First-principles data

cubic nickel monoaluminide (NiAl) in Pm-3m, substrate-free layer, 0.74 nm thick, parallel to the (111) plane, ordered array of 7.1 chlorine adatoms per nm² on the upper face of 9 atomic layers ending in aluminum on both sides
functional: r2SCAN
remark: not checked against measurements
surface binding energy per adsorbed Cl atom with respect to ½ Cl2 (negative if favourable, not ZPE-corrected): -2.57 eV

cubic molybdenum (Mo) in Im-3m, substrate-free layer, 1.12 nm thick, parallel to the (110) plane, 5 layers of atoms, upper face decorated with ordered chlorine adatoms at an areal density of 7.1 nm⁻²
functional: r2SCAN
remark: not checked against measurements; the adsorbed atoms are so close that they probably repel and overlap
surface binding energy per adsorbed Cl atom with respect to ½ Cl2 (negative if favourable, not ZPE-corrected): -2.86 eV

tetragonal tungsten disilicide (WSi2) in I4/mmm, substrate-free layer, 0.68 nm thick, parallel to the (110) plane, 3 layers of atoms, upper face decorated with ordered chlorine adatoms at an areal density of 5.6 nm⁻²
functional: RPBE on rescaled r2SCAN geometries
remark: not checked against measurements
surface binding energy per adsorbed Cl atom with respect to ½ Cl2 (negative if favourable, not ZPE-corrected): -1.85 eV